Formula, Space group, Case, Functional, Remark, Result
glassy InGaZnO₄, -, "O atom (of a hydroxyl; neighbours Ga at 1.89 Å (which has 4 O), Zn at 2.01 Å (5 O); H at 0.971 Å; 0.97 Å from the defect) at interstitial H (charge +1; as a hydroxyl; nearest metals Zn at 2.2 Å, Ga at 2.4 Å, In at 2.7 Å, Ga at 2.8 Å and In at 2.9 Å)", LAK with a full core hole on r2SCAN geometries, such values missed their lab check; a learned potential made the glass, "ΔE_onset (O K-edge XAS, relative to the same atom without the defect) 1.58 eV; O K-edge XAS spectral centroid relative to that of the same atom in the absence of the defect 0.58 eV"
CH₃CH₂C(O)CCHCHCH* dissociation to CH₃CH₂C(O)CCHCHC* + H* at the (0001) surface of cobalt, -, -, r2SCAN+rVV10//rev-vdW-DF2, not checked against measurements; its magnetic state may differ from rev-vdW-DF2's, "reaction energy E_rxn, non-interacting separate adsorbates -0.05 eV"
"Ta-doped 2H-MoS₂ (P63/mmc, 12.5% of Mo sites substituted, 2.3×10²¹ cm⁻³)", -, "bulk layered crystal, periodic array of neutral dopants, at the undoped r2SCAN+rVV10 lattice, no spin-orbit coupling", TASK on r2SCAN+rVV10 geometries, the same calculation in HSE06 missed its lab check, "m*_opt (undoped host + jellium, same hole concentration) 0.946 m_e; unscreened plasma frequency ħω_p (undoped host, same hole density, compensating jellium) 1.83 eV"
gaseous SOF2, -, name: thionyl fluoride, B2GP-PLYP-D3(BJ)//ωB97X-D3(BJ), -, adiabatic electron affinity 1.19 eV
In-site Sn with added H close to the a-Al₂O₃/a-In₃GaZn₂O₈ interface, -, 6.6 Å into the amorphous In3GaZn2O8 from interface 1, r2SCAN, one site in one model; not checked against measurements, "ΔE_pass relative to H₂ molecules, EF at mid-gap of a-In₃GaZn₂O₈ (negative = exothermic) -1.41 eV"
amorphous indium gallium zinc oxide with an atomic ratio of In:Ga:Zn = 1:3:2, -, "In atom (bonded to 6 O at 2.04 to 2.27 Å), defect-free, quenched sample 5", r2SCAN, "such values missed their lab check, which had only other elements; a learned potential made the glass", ¹¹⁵In quadrupolar coupling constant C_Q -135 MHz; quadrupolar asymmetry parameter ηQ 0.06
LuCoC₂, Amm2, axes a < b < c, RPBE + Boltzmann transport with electron-phonon scattering, the same calculation in r2SCAN missed its lab check, "ρph along the a axis at 295 K 25.5 uOhm cm; electrical resistivity due to phonon scattering at 295 K, current along b 76.4 uOhm cm; ρph along the c axis at 295 K 48.7 uOhm cm; phonon-limited electrical resistivity at 295 K from the direction-averaged conductivity 41.2 uOhm cm; EMFP at 295 K (ρλ product / phonon-limited resistivity) 4.81 nm"
β-Si₃N₄, P6₃/m, "Mn dopant on a Si site (Mn_Si), charge -2, spin 5/2, about Cs symmetry, nucleus: Si with 4 N at 1.64 to 1.75 Å, 2.94 Å from the atom with the most spin, mean of 3 alike", HSE06, -, atomic spin population (Voronoi partitioning) 0.016 electrons; s-projected spin magnetization within the atom's PAW sphere 0.002 electrons; p-orbital spin population in the atom's PAW sphere 0.004 electrons; atomic d spin population ρd (PAW sphere) 0.004 electrons
delta-TiN, -, "interstitial F (Fᵢ), in the lowest form on its migration path", PBEsol, not checked against measurements, "one third of the trace of the isotropic elastic dipole tensor, Tr(P)/3 (positive if the defect expands the lattice) 22.9 eV"
gas-phase dissociation SnCl3(NHMe) → SnCl2(NHMe) + Cl, -, -, PBE0-D3(BJ)//ωB97X-D3(BJ), not checked against measurements, dissociation energy at 0 K 3.43 eV
isolated Cu adatom on one Pd layer pseudomorphic with W(110), -, -, r2SCAN+rVV10, the added element's arrangement is assumed, "closest Pd separation at the energetically most favourable adsorption site 2.46 angstrom; perpendicular height over the clean surface's highest atom, in the most favorable site 1.76 angstrom; Bader charge in the ground-state adsorption site 0.06 e; absolute value of the Hirshfeld-projected spin moment on the adatom, most stable site 0.00 μB"
cation-codoped polar orthorhombic ZrO₂ containing Ba (3.12% of cation sites) and Ta (6.25% of cation sites), -, "stress-free, one quasi-random Zr29Ta2BaO64 cell", r2SCAN, -, "average clamped static dielectric constant 27.7; εa at fixed strain (static, long axis) 23.4; constant-strain static dielectric constant, b-axis component 30.8; static dielectric constant parallel to the polarization axis c at constant strain 29.0"
gaseous AsH, -, name: arsenic monohydride, ωB97M-V//ωB97X-D3(BJ), -, As 4p character of the excess-electron orbital in the relaxed anion 98 %; RMS orbital radius of the additional electron in the relaxed negative ion 1.9 angstrom
amorphous indium zinc oxide with an atomic In:Zn ratio of 1:3, -, "Zn atom (neighbours O at 1.87, 1.94, 2.00 and 2.10 Å; nearest metal Zn at 2.83 Å; 3.14 Å from the defect) at interstitial H (charge 0; as H on metal; nearest metals Zn at 1.7 Å, Zn at 2.0 Å, Zn at 2.0 Å, Zn at 2.7 Å and Zn at 3.1 Å)", r2SCAN, a learned potential made the glass; the structure isn't a minimum in HSE06; the isotropic part lacks core polarization; this form is never the stable one in HSE06, isotropic HFCC of ⁶⁷Zn -6.1 MHz; ⁶⁷Zn hyperfine principal value (smallest in magnitude) -5.3 MHz; principal ⁶⁷Zn hyperfine coupling constant of intermediate magnitude -6.1 MHz; largest-magnitude principal component of the zinc-67 hyperfine interaction -6.9 MHz
Al(C₂H₅)₃Br* → Al(C₂H₅)₃* + Br* on the Al-terminated Al₃Ti(110) surface, -, -, optB88-vdW//rev-vdW-DF2, the same calculation in rev-vdW-DF2 missed its lab check; a reactant or product has no intact minimum, activation energy from the adsorbed reactant 0.34 eV
gas-phase reaction GaF2Cl → GaFCl + F, -, -, a collision-limit estimate on ωB97M(2)//PBE0-D3(BJ), not checked against measurements, upper limit of log10 k∞ (k∞ in s⁻¹) at 200 °C -38.1; upper limit of log10 k∞ (k∞ in s⁻¹) at 300 °C -28.4; upper limit of log10 k∞ (k∞ in s⁻¹) at 400 °C -21.6